Simulation summary

With rev-vdW-DF2, we obtain for an ordered monolayer of the phosphonic acid C8H19O3P (R-PO(OH)2 → RPO3* + H2, R = octyl) on bare Pt(111) (4.28 molecules per nm², 2 per cell) (remark: this kind of calculation missed its lab check; such tilts were far too large) an average tail tilt angle from the surface normal of 41 deg.

With rev-vdW-DF2, we obtain for AlO(ads) on RuAl(110) with Al/Ru termination a nearest-neighbour Al_ads–Ru_surf distance of 2.47 angstrom, a nearest-neighbour distance from adsorbate Al to surface Al of 2.69 angstrom, a nearest-neighbour O_ads–Al_surf distance of 1.95 angstrom, a nearest-neighbour O_ads–Ru_surf distance of 2.34 angstrom and a d_Al–O of the adsorbed species of 1.89 angstrom.

Calculations on Zn on Si's site in zinc-blende SiGe (F-43m) (an ordered alloy, charge -1, spin 1/2, about Cs symmetry, nucleus: Ge with 3 Si at 2.38 to 2.39 Å and 1 Zn at 2.50 Å, with the most spin) with r²SCAN on HSE06 geometries (remark: probably depends on the cell's size) yield a Voronoi spin population of the atom of 0.178 electrons.

With HSE06 at r²SCAN's lattice, we obtain for a Cd-site vacancy neighboring a F dopant on a Te site in cubic cadmium(II) telluride (charge +1, Cs symmetry, local vibrational mode: the 2nd highest of 2 found about its light atoms) (remark: the structure may be metastable in r2SCAN) an ω_harm (64-site cell, 1 k-point) of 203 1/cm.

With r²SCAN on HSE06 geometries, we obtain for an Al dopant on a B site neighboring an Al dopant on a B site in hexagonal boron nitride (q=+1, S=1/2, approx. C2, expt. lattice) an integrated spin density summed over all Al sites of 0.00 electrons, an integrated spin density summed over all B sites of 0.01 electrons and an integrated spin density summed over all N sites of 0.99 electrons.

With r²SCAN+rVV10, we obtain for the reaction GaCl3(g) + NH2* → NH(GaCl2)* + HCl(g) (exchange with a surface group; the two bonds swap partners) at a surface Ga atom on otherwise adsorbate-free GaN(10-10) surface (adjacent N-H group, surface supercell of 1.32 nm²) (remark: not checked against measurements; other bonds change too) a ΔE_rxn from the separated reactants to the separated products of -0.95 eV.

Calculations on an O atom (bonded to 2 In and 1 Ga at 1.81 to 2.12 Å) in In-Ga-O in the amorphous phase (In:Ga at. ratio 2:1) (undefected host, quenched structure no. 7) with r2SCAN meta-GGA (remark: such values missed their lab check; a learned potential made the glass) yield a ¹⁷O quadrupolar coupling constant C_Q of 5.39 MHz and a η (EFG) of 0.09.

With HSE06 on r²SCAN geometries, we obtain for an O atom (bonded to 2 Ga and 2 Zn; 3.35 Å from the defect) at interstitial H (charge +1; as a hydroxyl; nearest metals Ga at 2.3 Å, Ga at 2.5 Å, Ga at 2.5 Å, Ga at 2.7 Å and Zn at 2.8 Å) in Ga-Zn-O in the amorphous phase (Ga:Zn at. ratio 2:1) (remark: such values missed their lab check; a learned potential made the glass; includes a lasting rearrangement of the glass) a ¹⁷O quadrupolar coupling constant C_Q of -3.20 MHz.

With ωB97X-D3(BJ), we obtain for the gas-phase ligand exchange HfF4 + SiCl(CH3)3 → HfClF3 + SiF(CH3)3 an interatomic distance R(Hf-Cl) of the newly created bond in the first product of 2.34 angstrom, a Mayer's bond order for the new hafnium-chlorine bond in the first-listed product of 1.08, a Hirshfeld charge of Hf in the first product of 0.96 e, a length of the newly formed Si–F bond in the second product of 1.62 angstrom, a MBO of the newly formed Si–F bond in product 2 of 1.07 and a Hirshfeld charge on Si in the second product of 0.45 e.

Calculations on a C atom (in C14H17Ru; bonded to H, 2 C and Ru, and to Ta of the surface) of reacted Ru(EtCp)2 (split into C14H17Ru (on Ta) and H (on Ta)) on clean (110) surface of tantalum (adsorption density 0.81 nm⁻²) with RPBE ΔSCF on r²SCAN+rVV10 geometries (remark: not checked against measurements; other products may be lower) yield a core-level C 1s binding-energy shift (relative to C bonded to H, 2 C and Ru in gaseous Ru(EtCp)2, the lower in binding energy of 2 such, after adding the adsorbate-free surface's work function) of -0.33 eV.

With PBEsol on r²SCAN geometries, we obtain for an Au atom inserted into amorphous HfO₂ (charge state +1, averaged over cells) (remark: not checked against measurements; a learned potential made the glass; may be too low, as a lower state was found; a lower path may be missing) an overall barrier to travel 10 Å from the most stable position of 2.66 eV.

With HSE06 ΔSCF, we obtain for an O atom (bonded to 1 H at 1.03 Å and 3 Ga at 1.92 to 2.17 Å; bonded to the added H; 5.6 Å into the β-Ga2O3 from the interface) at an O vacancy with added 2 H (charge +4; 2.5 Å into the β-Ga2O3 from the interface) in a stack of amorphous-Al₂O₃/β-Ga₂O₃(-201) stack (remark: atoms' shifts narrowly missed their lab check; one small model of the interface; the glass has partly ordered; includes a wider rearrangement of the stack; atoms move off their sites; the passivant doesn't stay bonded at the defect) an O 1s binding-energy shift (ΔE_B) with respect to the average line in the β-Ga₂O₃ without the defect of 2.88 eV.

With r2SCAN meta-GGA, we obtain for Re on Sn's site in rutile SnO2 (P42/mnm) (net spin 1 μB at charge +2 and 2 μB at charge +1) a ΔQ in the one-dimensional configuration coordinate diagram (+2/+1) of 1.27 amu^½ Å and a maximum ionic displacement between the +2 and +1 charge states of 0.07 angstrom.

Calculations on the etch step (*Si)(*SiH)2Si(CH3) + HF(g) → (*Si)(*SiH)SiF(CH3) + *SiH2 (HF breaking the Si-Si chain bond) on H-covered Si(110) with one adatom bound to each topmost Si (lateral cell size: 1.25 nm²) with HSE06-D3(BJ)//r²SCAN+rVV10 (remark: not checked against measurements) yield an adsorption energy E_ads before reaction (negative = exothermic) of -0.17 eV, a ΔE_rxn from isolated reactants to product of 0.37 eV and an E(product) − E(separated reactants) at the best site found of 0.29 eV.

Calculations on the band of the Si-O stretch of OH bonded to Hf and Si (one mode per cell) at the reacting site after the step O-HfCl2(OH)* + H2O → O-HfCl(OH)2* + HCl (earlier: HfCl4 binds at O-H and loses Cl as HCl, then H2O replaces the grafted group's Cl with OH, releasing HCl) on low-cristobalite SiO₂(101) (single-silanol coverage: 4.9 nm⁻²) (slab model with a cell area of 1.6 nm²) with r²SCAN+rVV10 (remark: such values missed their lab check in r2SCAN+rVV10; the product may have lower forms) yield a harmonic vibrational frequency of 839 1/cm.

With r²SCAN+rVV10, we obtain for the reaction NH2* + N2H4 → NHNH2* + NH3 (surface group's replacement) on amorphous Si2N2O with 1.7 NH2, 3.4 OH and 3.4 NH per nm² (computational cell spanning 1.18 nm^2) (remark: not checked against measurements; one patch of a glass that a learned potential made) an adsorption energy E_ads of the reactant (negative = exothermic) of -0.98 eV and an energy of reaction ΔE_r at the most favourable site studied (reactants and products both separated) of -0.38 eV.

Calculations on a tetragonal P4mm KNbO₃(001) slab between two Ir-terminated IrAl(001) contacts held at the same potential (16 cation planes thick, ending in NbO2 below and KO above, CsCl-type IrAl strained to fit the film, abrupt single-domain model, polarized toward the top interface, reached by spontaneous reversal from the opposite polarity, at the interface that the polarization points away from) with r²SCAN+rVV10 (remark: not checked against measurements; the electrode is strained by up to 6.1%) yield a 2D density of O(film)···Ir(electrode) close contacts of 12.7 per nm², a shortest distance from a film oxygen atom to an electrode iridium atom of 2.10 angstrom, an average O(film)–Ir(electrode) bond length of 2.10 angstrom, a 2D density of Nb(film)···Ir(electrode) close contacts of 25.4 per nm², a shortest distance from a film niobium atom to an electrode iridium atom of 2.90 angstrom and an average Nb(film)–Ir(electrode) bond length of 2.90 angstrom.

Calculations on the gas-phase reaction Pt(OH)F₅ + H₂O → Pt(OH)₂F₄ + HF with CCSD(T)//ωB97X-D3(BJ) (remark: the same calculation in ωB97M-V missed its lab check on activation energies; strong spin-orbit coupling is left out; its basis overbinds saddles with such heavy atoms, so the barrier is probably too low) yield an enthalpy of the transition state at 298 K relative to the separated reactants for step 1 of 2 on the triplet pathway of 22.4 kJ mol⁻¹.

With rev-vdW-DF2//r²SCAN+rVV10, we obtain for the etch step *TiF + *O + HF(g) + HF(g) → *TiF-F + *O-H + HF(g), where F is shared with Ti (HF splitting its H-F bond over TiF and O, with a second HF as the proton's relay) on fluorinated anatase TiO₂(101) surface with terminal and bridging F densities of 5.2 and 5.2 nm⁻² (at a site with one Ti that starts bonded to O at 1.86, O at 1.93, O at 1.93, O at 1.96, O at 2.00 and F at 1.98 Å, 1.16 nm² cell) (remark: not checked against measurements) a co-adsorption energy of the two reactant molecules (negative if bound) of -0.58 eV, a ΔE (separated reactants → separated products) of 0.60 eV, a ΔE (separated reactants → adsorbed products) of 0.27 eV and a desorption energy of the gas-phase product of 0.32 eV.

Calculations on the aqueous cleavage of the Zn-O bond of Zn(OH)(H2O)2-OZn(OH)(H2O)2 (a cluster model of an oxide of In, Ga, Zn or Sn, such as IGZO or ITO) by two HF (3 extra explicit H2O, [preassociated etchant] = 1 M, via initial coordination of the entering group to the metal) with PBE0-D3(BJ)/SMD//B3LYP-D4 (remark: this method missed its lab check; in ωB97M-V/SMD it lies below a neighboring minimum, so is no barrier from that side; includes the metal's uptake of water; the metal may hold too few waters; forms with a further bridge, which can be much lower, were left out) yield a Gibbs free energy of the fourth transition state (Zn-O bond cleavage) relative to the separated reactants at 25 °C of -30.2 kJ mol⁻¹.

Calculations on Ni (nickel) (No. 225) (sheared along [110] on (001), cell otherwise free to relax) with DFT (PBEsol) (remark: past the first instability in PBEsol) yield a Cauchy shear stress at 17.5% shear strain of 18.2 GPa, a Cauchy shear stress at 21% shear strain of 19.1 GPa, a Cauchy shear stress at 24.5% shear strain of 18.9 GPa and a Cauchy shear stress at 28% shear strain of 17.8 GPa.

With HSE06 on r²SCAN geometries, we obtain for an In atom (neighbours O at 2.08, 2.10, 2.12, 2.16 and 2.17 Å; nearest metal Ga at 3.26 Å; 1.92 Å from the defect) at an O vacancy (charge +2; the missing O was bonded to 1 In and 2 Ga; nearest metals Ga at 1.8 Å, In at 1.9 Å, Ga at 2.9 Å, Ga at 3.2 Å and In at 3.7 Å) in amorphous In-Ga oxide (In:Ga = 1:1) (remark: such values missed their lab check, which had only other elements; a learned potential made the glass) a C_Q(¹¹⁵In) of 340 MHz and a η (EFG) of 0.34.

With rev-vdW-DF2, we obtain for H₂* on Si-terminated PtSi(011) (b < a < c) at a preadsorbed Pt coverage of 12.7 nm⁻² (periodic surface cell of 1.58 square nanometres) (remark: this method missed its lab check on clean surfaces; the surface itself rearranges; the layer rearranges into a lower form than its reference; it may split as it lands; an adsorbed state may be short-lived; the layer is metastable; it binds differently on the clean surface) a change in adsorbate binding energy from the clean surface (positive = weakened, negative = strengthened) of -0.12 eV.

With r²SCAN+rVV10//rev-vdW-DF2, we obtain for the reaction Ti(CH2)(CH3)Cp2* → Ti(CH3)Cp2* + CH2* on Si-terminated TiSi(210) (axes b < c < a) (remark: this method puts whole depositions too far uphill) a reaction energy at infinite separation of the adsorbed species of -0.09 eV.

Calculations on an O atom (bonded to 3 In at 2.10 to 2.14 Å) in amorphous oxide with a metal composition of In:Ga:Zn = 3:1:1 (undefected host, quenched structure no. 8) with HSE06 on r²SCAN geometries (remark: such values missed their lab check; a learned potential made the glass) yield a ¹⁷O quadrupolar coupling constant C_Q of 4.70 MHz.

Calculations on a N dopant on an O site neighboring a N dopant on an O site in bixbyite indium sesquioxide (No. 206) (charge +2, C2 symmetry, atom: one of the defect's two N, with 1 N and 3 In as neighbours) with r2SCAN meta-GGA yield a maximum eigenvalue of the atom's 3×3 on-site Hessian block (all other atoms frozen) of 48.6 eV/Å², a middle eigenvalue of the on-site force-constant matrix with all other atoms held fixed of 7.45 eV/Å² and an on-site force constant along the softest direction (all other atoms fixed) of 4.37 eV/Å².

Calculations on the reaction Se-Se + H2S → Se-SH + H-Se of one molecule with one Se-Se bond in amorphous GeSe2 (at one 2.36 Å bond picked as typical, with the attacked Se bonded to 1 Se and 1 Ge, and the leaving Se to 1 Ge and 1 Se at an angle of 98° to the bond, at the transition state) with r²SCAN+rVV10 (remark: a learned potential made the glass; other bonds change too; the highest of 2 saddles) yield a QTAIM charge of the attacked Se center of 0.18 e, a Bader charge of the leaving selenium of -0.14 e, a QTAIM charge of the molecule's S atom of -0.12 e and a Bader charge q(H) of the transferred atom of -0.04 e.

With r²SCAN ΔSCF on r²SCAN+rVV10 geometries, we obtain for a C atom (bonded to 3 H and C) of intact adsorbed EtSH on La₂O₃(0001) (hexagonal phase, clean surface) (adsorption density 0.83 nm⁻²) (remark: not checked against measurements; at best metastable, as a reacted form is lower; a little less sure, as it converged slowly) a shift in carbon 1s binding energy from that of C bonded to 3 H and C in ethyl mercaptan vapor of -0.83 eV and a final-state (screening) part of the C 1s shift (relative to C bonded to 3 H and C in gaseous EtSH) of -1.12 eV.

With r²SCAN on HSE06 geometries, we obtain for Os on Al's site in wurtzite AlN (P63mc) (charge +2, spin 1/2, about Cs symmetry, nucleus: Os with 4 N at 1.87 to 2.01 Å, part of the defect and with the most spin) a Voronoi spin population of the atom of 0.618 electrons.

With r²SCAN+rVV10, we obtain for wurtzite Al0.67Sc0.33N with Mg on 2.08% of the cation sites and Si on 2.08% of the cation sites (stress-free, one quasi-random Al30Sc16SiMgN48 cell) an average Bader charge per Al atom of 2.49 e, an average Bader charge per Sc atom of 1.88 e, an average Bader charge per Mg atom of 1.69 e, an average Bader charge per Si atom of 3.13 e and an average Bader charge per N atom of -2.28 e.

With r²SCAN+rVV10, we obtain for the band of the skeletal bend at C bonded to Mo and O (mixed with the skeletal bend at Mo bonded to three Al and five C; the 4th highest in wavenumber of 4 such; one mode per cell) at the reacting site after the step Mo(CO)6 → Mo(CO)5* + CO* on bare Al(111) (1.1 nm² cell) (remark: the product may have lower forms) a relative contribution of the named vibration to the band of 73 %.

Calculations on an O atom (bonded to 2 Ga and 1 Zn; 2.60 Å from the defect) at interstitial H (charge +1; as a hydroxyl; nearest metals Ga at 2.5 Å, In at 2.6 Å, In at 2.7 Å, Ga at 2.9 Å and Zn at 3.0 Å) in amorphous oxide with a metal composition of In:Ga:Zn = 1:1:2 with HSE06 on r²SCAN geometries (remark: such values missed their lab check; a learned potential made the glass) yield a ¹⁷O quadrupolar coupling constant C_Q of 5.19 MHz.